First-principles data

Crystal; Space group; Case; Theory; Remark; Result
beta-silicon nitride; P6₃/m; Ag_{Si} defect; r2SCAN; this charge state isn't settled; "Bader charge of the Ag atom (defect charge 0) 0.95 e; Bader charge of the Ag atom (defect charge -1) 0.88 e"
zinc-blende Ge₀.₅Si₀.₅; -; Ag_{Si} defect; r2SCAN; this charge state isn't settled; Bader charge of the Ag atom (defect charge +1) -0.18 e
free-standing 1T-PtSe₂ monolayer with Ag at the Pt site; -; -; HSE06; such sites, shapes and spins missed their lab check; "Bader charge of the Ag atom (charge -1) 0.40 e; net spin moment (charge -2) 1 μB; distance from the Ag atom to its nearest neighbour, Se (charge -2) 2.61 Å; Bader charge of the Ag atom (charge -2) 0.40 e"